Simulation summary

DFT-r2SCAN gives the (100) surface of Ca2Zr3O8 (C2/m) (slab: large) an adsorption energy of F by the try's functional of 1.25 eV.